compound & symmetry & case & theory & work function [eV] \\
\hline
Nb$_5$Si$_3$(101) slab & I4/mcm & - & r2SCAN & 3.91 \\
BeHf6N4 & C2/m & (10-1) surface & r2SCAN & 3.59 \\